Calculated properties

At the r2SCAN meta-GGA level, La₄PtSeTe₂ (space group Imma) shows a mean density of states in a window of roughly ±0.4 eV centred on E_F of 0.713 states/eV per atom.
According to DFT-LDA, a neutral Pt interstitial in PtAu4 (space group I4/m) (30-atom cell) has a mean density of states in a window of roughly ±0.4 eV centred on E_F of 0.421 states/eV per atom.
At the DFT (PBEsol) level, a neutral As-site vacancy (V(As)) in As₂Cs₂HgK₂ (space group R-3m) (28-atom cell) (remark: doubtful) shows a net spin magnetisation per cell of 0.499 μB and a maximum local spin moment of 0.015 μB.
According to HSE06 hybrid DFT, neutral H in an interstitial position (Hᵢ) in Sb₃Sn (space group Pmm2) (32-atom cell, Sn-rich) (remark: doubtful: it includes the strain energy of another functional's geometry) has an energy of formation of 0.7 eV.
At the mBEEF level, the (11-20) face of FrLuSe₂ (space group R-3m) (6.2 Å film) (remark: doubtful: it includes the strain energy of another functional's geometry) shows an E_surf of 0.5 J m⁻².
According to r2SCAN+D3(BJ)-ATM, C₃Ga₂N₃V₈ (space group P-3m1) has a mean density of states in a window of roughly ±0.4 eV centred on E_F of 0.603 states/eV per atom.
According to r2SCAN meta-GGA, the (100) face of Hf₂NbO₈Ti (space group Cmmm) (10.1 Å film) has an E_surf of 1.2 J m⁻².
According to MACE-MPA-0 (machine-learned potential), the (11-20) face of GaInP₂ (space group R-3m) (9.9 Å film) has an E_surf of 0.5 J m⁻².